Calculated properties

## Au3In on AlN(000-1)
r2SCAN with HSE06 band edges results
remark: this method failed its lab check
Schottky barrier height for electrons: 3.69 eV
Schottky barrier height for holes: 1.92 eV

## CuAl in contact with diamond(111)
r2SCAN with HSE06 band edges results
remark: this method failed its lab check
Schottky barrier height for electrons: 4.31 eV
Schottky barrier height for holes: 0.99 eV

## Fm-3m Rb2S(111) on C2/m ZnV2O6(201)
r2SCAN+rVV10 results
work per unit area to separate the interface into two free surfaces: 0.42 J/m2
d_min (film–substrate): 2.77 Å
interface dipole barrier: -3.39 eV

## cubic silver molybdate (110)/cubic rubidium chloride (110) stack
r2SCAN+rVV10 results
work per unit area to separate the interface into two free surfaces: 0.72 J/m2
d_min (film–substrate): 2.43 Å
interface dipole barrier: 1.06 eV

## amorphous B0.6Nd0.4O1.5 on GaN
r²SCAN results
remark: a learned potential made the glass
volumetric mass density of the gate dielectric: 4.513 g/cm3
gate dielectric optical permittivity ε_opt: 3.063

## ZrVSi in contact with AlGaSb2(001)
r²SCAN results
interface energy E_int: 0.24 J/m2

## antimony(0001) in contact with calcium molybdate (001) (scheelite type)
r2SCAN+rVV10 with HSE06 band edges results
Schottky barrier height for electrons: 0.64 eV

## cubic tantalum nitride (100) on top of tetragonal hafnium silicate (110)
r2SCAN+rVV10 with HSE06 band edges results
remark: this method failed a lab check: a barrier's change between two metals on one substrate
Schottky barrier height for electrons: 1.50 eV
Schottky barrier height for holes: 5.79 eV

## hexagonal boron nitride (0001) with a tetragonal barium peroxide (110) overlayer
r2SCAN+rVV10 with HSE06 band edges results
VBO (film relative to the substrate): 1.97 eV
CBO (film relative to the substrate): 0.31 eV

## crystalline W3Ru in contact with a-Al2O3
r²SCAN results
remark: a learned potential made the glass
work function of the separated electrode: 4.849 eV
rigid work of separation: 2.347 J/m2

## a-Hf0.8Sr0.2O1.31N0.33/4H-SiC
r2SCAN with hybrid band edges results
remark: a learned potential made the glass
hole tunneling barrier: 1.089 eV

## hexagonal boron nitride (0001) with a cubic cadmium sulfide (110) overlayer
r2SCAN+rVV10 with HSE06 band edges results
VBO (film relative to the substrate): 0.24 eV
CBO (film relative to the substrate): -3.17 eV